Crystal & System & Theory & Remark & Average bond length for the stretching mode [Å] \\
\hline
dried amorphous SiO2, with strained, exposed Si and 1.4 free OH per nm² & band of the O-H stretch of OH bonded to Si (one mode per cell) at the reacting site before the step O-H* + HfCl4 → O-HfCl3* + HCl, 1.5 nm² cell & GGA-PBEsol & one small patch, and a learned potential made the glass & 0.970 \\
Si(110) surface with all other sites capped by H & band of the Si-H stretch of SiH bonded to three Si (one mode per cell) at the reacting site before the step SiH2Cl* → SiH* + HCl(g) (at two bonded surface atoms (Ge-SiH2Cl and Ge-H)), slab model with a cell area of 1.3 nm² & rev-vdW-DF2 & - & 1.510 \\